First-principles data

With DFT-r2SCAN, we obtain for Ru₂SrBa₃O₉ [C2/c] (evaluated at temperature T = 300 K) a cubic forces at classical thermal displacements percent of harmonic of 17, a four phonon percent of heat carrying phonons scattering of 22 and a tunnelling percent of conductivity of 50.

With r²SCAN+rVV10, we obtain for Mn₂SrSb₂ [P3̄m1] (remark: without LO-TO splitting) a top optical phonon of 210 cm⁻¹.

With r²SCAN+rVV10, we obtain for wurtzite aluminum antimonide [P6₃mc] a rms displacement at 298 K (Al, c) of 0.103 Å, a rms displacement at 298 K (Al, perpendicular to c) of 0.106 Å, a rms displacement at 298 K (Sb, c) of 0.094 Å and a rms displacement at 298 K (Sb, perpendicular to c) of 0.099 Å.

With DFT-r2SCAN, we obtain for NdCrS3 [Pnma] (at 300 K) a lattice thermal conductivity (a) of 3.2 W/(m K), a lattice thermal conductivity (b) of 7.7 W/(m K) and a lattice thermal conductivity (c) of 3.8 W/(m K).